Computed values

CuAlAsCl (space group R3m) by PBE+D3(BJ) → volume 17.3 Å³ per atom